DFT results

When a surface Si atom (bonded to 3 N, and to F of the adsorbate; 0.4 Å below the adsorbate-free surface's top heavy atom; one of 2 alike) beside reacted SiF4 (split into F3Si (on N and Si) and F (on Si)) on adsorbate-free β-Si3N4(0001) (θ = 0.67 nm⁻²) is calculated with r²SCAN+rVV10 (remark: the surface is metastable, as it has a lower form; other products may be lower), the shortest Si-N bond distance is 1.60 angstrom, the d_max(Si–N) is 1.76 angstrom and the surface–adsorbate Si–F bond length is 1.84 angstrom.